Calculated properties

Cu (111), bare, reaction RuO4 → RuO3* + O* at a full inhibitor layer of ethanethiol (bound by EtSH → C2H5S* + ½ H2; 6.1 per nm²), less one molecule per cell,, supercell area 1.48 nm², p_gas = 10 Pa by transition-state theory on rev-vdW-DF2//r2SCAN+rVV10 (remark: not checked against measurements; from a constrained structure, not a true saddle; the product can fall back, so it assumes a further step that takes 1 s; with estimated vibrations) -> log10 of net reaction events per site per second at 150 °C, disregarding competing reactions -8.4, log10 of net reaction events per site per second at 250 °C, disregarding competing reactions -6.7, log10 of net reaction events per site per second at 350 °C, disregarding competing reactions -5.5
amorphous SiO2 with 4.1 OH per nm², reaction C5H9O2* + H2O → tBuCOOH + OH* at a full inhibitor layer of pivalic acid (bound by tBuCOOH + OH* → C5H9O2* + H2O; 2.8 per nm²), 1.45 nm² cell, gas at 10 Pa by transition-state theory on rev-vdW-DF2//r2SCAN+rVV10 (remark: r2SCAN+rVV10 missed its lab check on layers' densities and losses; a higher saddle may lie on the way; one patch of a glass that a learned potential made; the loss may only thin the layer; the slab has a lower form) -> log10 of net reaction events per site per second at 150 °C, disregarding competing reactions -2.8, log10 of net reaction events per site per second at 250 °C, disregarding competing reactions -2.2, log10 of net reaction events per site per second at 350 °C, disregarding competing reactions -1.7, log10 of net reaction events per site per second at 450 °C, disregarding competing reactions -1.4
hydroxylated monoclinic ZrO2(-111) with 4.5 bridging OH nm⁻², reaction [C6H5N]H* + Hf(NMe2)4 → [C6H5N]Hf(NMe2)3* + HNMe2 (Hf(NMe2)4 = tetrakis(dimethylamido)hafnium) at a full inhibitor layer of aniline (bound by aniline + OH* → C6H6N* + H2O; 2.3 per nm²), less one molecule per cell,, supercell area 1.33 nm², p_gas = 10 Pa by transition-state theory on rev-vdW-DF2//r2SCAN+rVV10 (remark: not checked against measurements; from a constrained structure, not a true saddle; the top may be a constrained point on the way into the layer; with estimated vibrations) -> log10 of net reaction events per site per second at 150 °C, disregarding competing reactions -1.5, log10 of net reaction events per site per second at 250 °C, disregarding competing reactions -2.7, log10 of net reaction events per site per second at 350 °C, disregarding competing reactions -3.6
clean TiN(100), reaction [C5H7O2]* + Ru(PhEt)(Et-chd) → [C5H7O2]Ru(PhEt)* + Et-chd (Ru(PhEt)(Et-chd) = (1-ethyl-1,4-cyclohexadiene)(ethylbenzene)ruthenium) at a full inhibitor layer of acetylacetone (enol) (bound by Hacac → C5H7O2* + ½ H2; 3.4 per nm²), less one molecule per cell,, supercell area 1.78 nm², p_gas = 10 Pa by transition-state theory on r2SCAN+rVV10 (remark: not checked against measurements; a higher saddle may lie on the way; a spectator ligand has slipped on or left its metal; from a constrained structure, not a true saddle; its electronic state is in doubt; with estimated vibrations) -> log10 of net reaction events per site per second at 150 °C, disregarding competing reactions -20.8, log10 of net reaction events per site per second at 250 °C, disregarding competing reactions -17.1, log10 of net reaction events per site per second at 350 °C, disregarding competing reactions -14.6
Si(100)-(2×1) with one Si–OH and one Si–H per dimer and all Si–OH sites along the same edge of the row, reaction O-[C3H9Si]* + MoO2Cl2 → O-MoOCl2(O[C3H9Si])* at a full inhibitor layer of (dimethylamino)trimethylsilane (bound by SiMe3(NMe2) + H* → SiC3H9* + C2H7N; 3.4 per nm²), less one molecule per cell,, supercell area 1.18 nm², p_gas = 10 Pa by transition-state theory on optB88-vdW//r2SCAN+rVV10 (remark: not checked against measurements; the product can fall back, so it assumes a further step that takes 1 s; with estimated vibrations) -> log10 of net reaction events per site per second at 250 °C, disregarding competing reactions -7.3, log10 of net reaction events per site per second at 400 °C, disregarding competing reactions -8.4, log10 of net reaction events per site per second at 550 °C, disregarding competing reactions -9.4
amorphous Si3N4 with 4.3 NH2 and 4.3 NH per 100 Å² of surface, reaction [C6H4N3]* + HfCp(NMe2)3 → NMe2* + [C6H4N3]Hf(C5H5)(NMe2)2 (HfCp(NMe2)3 = (cyclopentadienyl)tris(dimethylamido)hafnium) at a full inhibitor layer of benzotriazole (bound by benzotriazole + NH2* → C6H4N3* + NH3; 3.4 per nm²), less one molecule per cell,, supercell area 1.16 nm², p_gas = 10 Pa by transition-state theory on rev-vdW-DF2//r2SCAN+rVV10 (remark: not checked against measurements; its edge-sharing tetrahedra may be unusually reactive; one patch of a glass that a learned potential made; the slab has a lower form; with estimated vibrations) -> log10 of net reaction events per site per second at 150 °C, disregarding competing reactions -27.1, log10 of net reaction events per site per second at 250 °C, disregarding competing reactions -23.1, log10 of net reaction events per site per second at 350 °C, disregarding competing reactions -20.4
bare Pt(111), reaction MoO2Cl2 → MoO2Cl* + Cl* at a full inhibitor layer of 3-hexyne (bound by hexyne → C6H9* + ½ H2; 3.0 per nm²), less one molecule per cell,, 1.67 nm² cell, gas at 10 Pa by transition-state theory on rev-vdW-DF2//r2SCAN+rVV10 (remark: not checked against measurements; from a constrained structure, not a true saddle; the product can fall back, so it assumes a further step that takes 1 s; with estimated vibrations) -> log10 of net reaction events per site per second at 250 °C, disregarding competing reactions -3.0, log10 of net reaction events per site per second at 400 °C, disregarding competing reactions -5.3, log10 of net reaction events per site per second at 550 °C, disregarding competing reactions -6.7
bare Mo(110), reaction Ru(EtCp)2 → C14H17Ru* + H* (by C-H scission; Ru(EtCp)2 = bis(ethylcyclopentadienyl)ruthenium) at a full inhibitor layer of trimethoxy(propyl)silane (bound by Si(nPr)(OMe)3 → SiC5H13O2* + CH2O* + ½ H2; 2.0 per nm²), less one molecule per cell,, 1.54 nm² cell, gas at 10 Pa by transition-state theory on rev-vdW-DF2//r2SCAN+rVV10 (remark: not checked against measurements; with estimated vibrations) -> log10 of net reaction events per site per second at 150 °C, disregarding competing reactions 4.2, log10 of net reaction events per site per second at 250 °C, disregarding competing reactions 4.1, log10 of net reaction events per site per second at 350 °C, disregarding competing reactions 4.1
amorphous TiO2 with 4.1 OH per nm², reaction HfCl4 → HfCl4* (between the inhibitors) at a full inhibitor layer of 3-hexyne (bound by hexyne + H* → C6H11*; 2.7 per nm²), 1.46 nm² cell, gas at 10 Pa by transition-state theory on r2SCAN+rVV10 (remark: not checked against measurements; a lower path may exist; from a constrained structure, not a true saddle; one patch of a glass that a learned potential made; the top may be a constrained point on the way into the layer; with estimated vibrations) -> log10 of net reaction events per site per second at 150 °C, disregarding competing reactions -6.7, log10 of net reaction events per site per second at 250 °C, disregarding competing reactions -2.8, log10 of net reaction events per site per second at 350 °C, disregarding competing reactions -0.6
H-terminated Si0.5Ge0.5(100)-(2×1) (one H per dimer atom), reaction Ge-H* + BCl3 → Ge-Cl* + BHCl2, supercell area 1.22 nm², p_gas = 10 Pa by transition-state theory on HSE06-D3(BJ)//r2SCAN+rVV10 (remark: r2SCAN+rVV10 missed its lab check on sticking probabilities; one random arrangement of the alloy) -> log10 of net reaction events per site per second at 150 °C, disregarding competing reactions -1.4, log10 of net reaction events per site per second at 250 °C, disregarding competing reactions -1.1, log10 of net reaction events per site per second at 350 °C, disregarding competing reactions -0.8, log10 of net reaction events per site per second at 450 °C, disregarding competing reactions -0.6
hydroxylated hexagonal La2O3(0001) (10.0 OH/nm²), reaction HfCl4 → HfCl3* + Cl*, supercell area 1.20 nm², p_gas = 10 Pa by transition-state theory on optB88-vdW//r2SCAN+rVV10 (remark: r2SCAN+rVV10 missed its lab check on sticking probabilities; includes a rearrangement of the surface; other bonds change too; the product can fall back, so it assumes a further step that takes 1 s; the slab has a lower form; the surface has many forms, and lower ones may exist) -> log10 of net reaction events per site per second at 150 °C, disregarding competing reactions 3.3, log10 of net reaction events per site per second at 250 °C, disregarding competing reactions 2.9, log10 of net reaction events per site per second at 350 °C, disregarding competing reactions 2.6, log10 of net reaction events per site per second at 450 °C, disregarding competing reactions 2.4
W (110), bare, reaction HfI4 → HfI4* (between the inhibitors) at a full inhibitor layer of pyridine (bound by pyridine → C5H4N* + ½ H2; 4.7 per nm²), less one molecule per cell,, supercell area 1.48 nm², p_gas = 10 Pa by transition-state theory on optB88-vdW//r2SCAN+rVV10 (remark: not checked against measurements; from a constrained structure, not a true saddle; the inhibitors move aside, over an unknown barrier; the top may be a constrained point on the way into the layer; with estimated vibrations) -> log10 of net reaction events per site per second at 150 °C, disregarding competing reactions 1.1, log10 of net reaction events per site per second at 250 °C, disregarding competing reactions -1.9, log10 of net reaction events per site per second at 350 °C, disregarding competing reactions -3.9
a-HfO2 with a surface OH coverage of 6.7 per nm², reaction O-H* + BuCN → O-(BuCN·H)* (BuCN = pentanenitrile), supercell area 1.19 nm², p_gas = 10 Pa by transition-state theory on r2SCAN+rVV10 (remark: this method missed its lab check on sticking probabilities; one patch of a glass that a learned potential made; the product can fall back, so it assumes a further step that takes 1 s) -> log10 of net reaction events per site per second at 150 °C, disregarding competing reactions -4.8, log10 of net reaction events per site per second at 250 °C, disregarding competing reactions -4.8, log10 of net reaction events per site per second at 350 °C, disregarding competing reactions -6.4, log10 of net reaction events per site per second at 450 °C, disregarding competing reactions -7.7
a-Al2O3 with a surface OH coverage of 7.2 per nm², reaction O-H* + MoO2Cl2 → O-MoO2Cl* + HCl at a full inhibitor layer of methanethiol (bound by MeSH + OH* → CH3S* + H2O; 4.5 per nm²), supercell area 1.11 nm², p_gas = 10 Pa by transition-state theory on r2SCAN+rVV10 (remark: not checked against measurements; one patch of a glass that a learned potential made; the slab has a lower form; with estimated vibrations) -> log10 of net reaction events per site per second at 250 °C, disregarding competing reactions -3.8, log10 of net reaction events per site per second at 400 °C, disregarding competing reactions -3.0, log10 of net reaction events per site per second at 550 °C, disregarding competing reactions -2.5
Cu2O(100) with 5.6 bridging OH per nm² (a model of copper's native oxide), reaction [C2H5O]* + HfCl4 → Cl* + [C2H5O]HfCl3 at a full inhibitor layer of ethanol (bound by EtOH + OH* → C2H5O* + H2O; 5.6 per nm²), less one molecule per cell,, 1.43 nm² cell, gas at 10 Pa by transition-state theory on rev-vdW-DF2//r2SCAN+rVV10 (remark: not checked against measurements; from a constrained structure, not a true saddle; in the adsorbed product the ligand only bridges to the surface; other bonds change too; with estimated vibrations) -> log10 of net reaction events per site per second at 150 °C, disregarding competing reactions -2.6, log10 of net reaction events per site per second at 250 °C, disregarding competing reactions -2.2, log10 of net reaction events per site per second at 350 °C, disregarding competing reactions -1.9
Co (0001), bare, reaction MoCp2H2 → C10H11Mo* + H* (by C-H scission; MoCp2H2 = bis(cyclopentadienyl)dihydridomolybdenum), supercell area 0.84 nm², p_gas = 10 Pa by transition-state theory on r2SCAN+rVV10 (remark: this method missed its lab check on sticking probabilities; a higher saddle may lie on the way; assumes that the H is carried off; crowded by its periodic images; the adsorbed molecule has a nearly broken bond; with estimated vibrations) -> log10 of net reaction events per site per second at 150 °C, disregarding competing reactions 4.2, log10 of net reaction events per site per second at 250 °C, disregarding competing reactions 4.2, log10 of net reaction events per site per second at 350 °C, disregarding competing reactions 4.1, log10 of net reaction events per site per second at 450 °C, disregarding competing reactions 4.1
a-Ta2O5 with a surface OH coverage of 4.7 per nm², reaction Ru(C6H6)(chd) → Ru(C6H6)* + chd (Ru(C6H6)(chd) = (benzene)(1,3-cyclohexadiene)ruthenium), supercell area 1.27 nm², p_gas = 10 Pa by transition-state theory on rev-vdW-DF2//r2SCAN+rVV10 (remark: this method missed its lab check on sticking probabilities; a lower path may exist; one patch of a glass that a learned potential made; the saddle may be that of another motion; the slab has a lower form; with estimated vibrations) -> log10 of net reaction events per site per second at 150 °C, disregarding competing reactions -17.6, log10 of net reaction events per site per second at 250 °C, disregarding competing reactions -14.6, log10 of net reaction events per site per second at 350 °C, disregarding competing reactions -12.5, log10 of net reaction events per site per second at 450 °C, disregarding competing reactions -11.0
amorphous MoO3 with 4.1 OH per nm² (a model of molybdenum's native oxide), reaction Ru(EtCp)2 → C14H17Ru* + H* (by C-H scission; Ru(EtCp)2 = bis(ethylcyclopentadienyl)ruthenium), 1.46 nm² cell, gas at 10 Pa by transition-state theory on r2SCAN+rVV10 (remark: this method missed its lab check on sticking probabilities; a by-product's leaving isn't counted; a lower path may exist; an electron probably moves on adsorption; its electronic state is in doubt; one patch of a glass that a learned potential made; the adsorbed molecule is an ion; the product can fall back, so it assumes a further step that takes 1 s; with estimated vibrations) -> log10 of net reaction events per site per second at 150 °C, disregarding competing reactions -6.0, log10 of net reaction events per site per second at 250 °C, disregarding competing reactions -2.9, log10 of net reaction events per site per second at 350 °C, disregarding competing reactions -3.8, log10 of net reaction events per site per second at 450 °C, disregarding competing reactions -5.2
bare Ru(0001), reaction Ta(NtBu)(NMe2)3 → Ta(NtBu)(NMe2)2* + NMe2* (Ta(NtBu)(NMe2)3 = (tert-butylimido)tris(dimethylamido)tantalum) at a full inhibitor layer of aniline (bound by aniline → C6H6N* + ½ H2; 1.9 per nm²), less one molecule per cell,, 1.57 nm² cell, gas at 10 Pa by transition-state theory on optB88-vdW//r2SCAN+rVV10 (remark: not checked against measurements; the product can fall back, so it assumes a further step that takes 1 s; with estimated vibrations) -> log10 of net reaction events per site per second at 150 °C, disregarding competing reactions -7.9, log10 of net reaction events per site per second at 250 °C, disregarding competing reactions -6.2, log10 of net reaction events per site per second at 350 °C, disregarding competing reactions -5.6
bare WC(0001), ending in W, reaction aniline → NHPh* + H* (by N-H scission), 0.88 nm² cell, gas at 10 Pa by transition-state theory on optB88-vdW//r2SCAN+rVV10 (remark: r2SCAN+rVV10 missed its lab check on sticking probabilities; assumes that the H is carried off) -> log10 of net reaction events per site per second at 150 °C, disregarding competing reactions 4.1, log10 of net reaction events per site per second at 250 °C, disregarding competing reactions 4.4, log10 of net reaction events per site per second at 350 °C, disregarding competing reactions 4.3, log10 of net reaction events per site per second at 450 °C, disregarding competing reactions 4.3
disordered RuO2 on Ru(0001) with an OH density of 3.8 nm⁻² (ruthenium native-oxide model), reaction Hf(NMe2)4 → C8H23HfN4* + H* (by C-H scission; Hf(NMe2)4 = tetrakis(dimethylamido)hafnium), supercell area 1.57 nm², p_gas = 10 Pa by transition-state theory on rev-vdW-DF2//r2SCAN+rVV10 (remark: this method missed its lab check on sticking probabilities; a structure isn't fully relaxed; includes a change of the surface's moments; includes a rearrangement of the surface; its electronic state is in doubt; one patch of a glass that a learned potential made; other bonds change too; the product can fall back, so it assumes a further step that takes 1 s; with estimated vibrations) -> log10 of net reaction events per site per second at 150 °C, disregarding competing reactions -1.8, log10 of net reaction events per site per second at 250 °C, disregarding competing reactions -1.3, log10 of net reaction events per site per second at 350 °C, disregarding competing reactions -1.1, log10 of net reaction events per site per second at 450 °C, disregarding competing reactions -0.9
amorphous WO3 with 4.1 OH per nm² (a model of tungsten's native oxide), reaction O-H* + Ru(EtCp)(NC4H4) → O-Ru(NC4H4)* + EtCpH (Ru(EtCp)(NC4H4) = (ethylcyclopentadienyl)(pyrrolyl)ruthenium), 1.46 nm² cell, gas at 10 Pa by transition-state theory on rev-vdW-DF2//r2SCAN+rVV10 (remark: this method missed its lab check on sticking probabilities; a lower path may exist; one patch of a glass that a learned potential made; with estimated vibrations) -> log10 of net reaction events per site per second at 150 °C, disregarding competing reactions -11.2, log10 of net reaction events per site per second at 250 °C, disregarding competing reactions -8.5, log10 of net reaction events per site per second at 350 °C, disregarding competing reactions -6.7, log10 of net reaction events per site per second at 450 °C, disregarding competing reactions -5.5
(3 NH2 + 1 NH3) per 4 top Al atoms on AlN(0001), reaction N-H* + Mo(NtBu)2(NMe2)2 → N-Mo(NtBu)(NHtBu)(NMe2)2* (Mo(NtBu)2(NMe2)2 = bis(tert-butylimido)bis(dimethylamido)molybdenum), supercell area 1.00 nm², p_gas = 10 Pa by transition-state theory on ωB97M-V//r2SCAN+rVV10 (remark: r2SCAN+rVV10 missed its lab check on sticking probabilities; a lower path may exist; crowded by its periodic images; the polar slab has an unscreened field; the product can fall back, so it assumes a further step that takes 1 s; the saddle may be that of another motion; with estimated vibrations) -> log10 of net reaction events per site per second at 150 °C, disregarding competing reactions -27.3, log10 of net reaction events per site per second at 250 °C, disregarding competing reactions -25.8, log10 of net reaction events per site per second at 350 °C, disregarding competing reactions -24.7, log10 of net reaction events per site per second at 450 °C, disregarding competing reactions -23.9